Calculated properties

## SnZrS$_{4}$, atomically thin sheet
DFT-PBE results
a: 3.679 Å
cell parameter along the b axis: 6.477 Å
mean nearest-neighbour distance: 2.572 Å
thickness t measured between outermost atomic centres: 2.931 Å

## tetragonal Al$_{2}$GaMn$_{2}$Ge (space group P4mm), +0.8% (001) biaxial strain
DFT-PBE results
a: 3.904 Å
c: 6.005 Å
density: 5.556 g cm⁻³
mean nearest-neighbour distance: 2.566 Å
shortest Ga–neighbor distance in the first coordination shell: 2.565 Å
longest Ga bond length in the first coordination shell: 2.761 Å